gaseous AlCl(OH)2, name: chlorodihydroxoaluminium; binary-encounter-Bethe (BEB) theory on Hartree-Fock orbitals with an ωB97M-V threshold (remark: not checked against measurements); peak total electron-impact ionization cross section: 8.70 Å²; electron energy at the peak of the ionization cross section: 82 eV
amorphous In-Ga-Zn oxide (In:Ga:Zn = 4:1:1), O atom (bonded to 4 In; 3.91 Å from the defect) at an O vacancy (charge 0; the missing O was bonded to 1 In and 2 Ga; nearest metals Ga at 1.4 Å, In at 1.9 Å, Ga at 2.0 Å, In at 3.5 Å and In at 3.6 Å); r2SCAN meta-GGA (remark: such values missed their lab check; a learned potential made the glass); quadrupole coupling C_Q of ¹⁷O: -1.75 MHz; field-gradient asymmetry η: 0.53
the gas-phase dissociative ionization e⁻ + SiMe(NH2)2 → Si(NH2)2 + CH3⁺ + 2 e⁻; ωB97M-V//ωB97X-D3(BJ) (remark: not checked against measurements); thermochemical threshold energy at 0 K: 11.26 eV
C2H5* → CH3* + CH2* on Ir(111); optB88-vdW//rev-vdW-DF2 (remark: not checked against measurements); reaction energy (each species adsorbed separately): 0.16 eV
bare Cu(111) surface, HfCl4 adsorbed on a full inhibitor layer of 2,2,6,6-tetramethyl-3,5-heptanedione (enol) (bound by Hthd → C11H19O2* + ½ H2; 1.3 per nm²), less one molecule per cell,, 1.48 nm² cell; transition-state theory on rev-vdW-DF2//r2SCAN+rVV10 (remark: not checked against measurements; with estimated vibrations); Arrhenius activation energy of molecular desorption (250 °C): 0.98 eV; log10 of the rate constant of molecular desorption in s⁻¹ (150 °C): 5.2; log10 of the rate constant of molecular desorption in s⁻¹ (250 °C): 7.4; log10 of the rate constant of molecular desorption in s⁻¹ (350 °C): 8.9
bilayer of α-In2Se3-type In2S3 (fourfold side down) on α-In2Se3-type In2S3 (fourfold side up) in AcBbA CbBaC stacking, sites lettered from the bottom, anions in capitals; DFT-LDA (remark: not checked against measurements; a layer's own planes slip at some shifts, so it may keep its form only by symmetry); valence band maximum relative to the vacuum above: -7.166 eV; conduction band minimum relative to the vacuum above: -6.270 eV
gallium-doped ZrO2 in the polar Pca2_1 phase, Ga on 6.25% of cation sites with compensating V_O on 1.56% of O sites, (001) film at -3% biaxial strain, one quasi-random Zr30Ga2O63 cell; r2SCAN+rVV10 (remark: not checked against measurements); lattice constant a: 5.103 Å; lattice constant b: 4.899 Å; lattice constant c: 5.178 Å
In-Zn-O in the amorphous phase (In:Zn at. ratio 1:3), Zn atom (bonded to 4 O; 3.24 Å from the defect) at interstitial H (charge -1; as H on metal; nearest metals Zn at 1.7 Å, Zn at 1.7 Å, Zn at 2.5 Å, Zn at 2.7 Å and Zn at 2.8 Å); r2SCAN meta-GGA (remark: such values missed their lab check; a learned potential made the glass; usually not the lowest form at this charge); quadrupole coupling C_Q of ⁶⁷Zn: 25.2 MHz; field-gradient asymmetry η: 0.45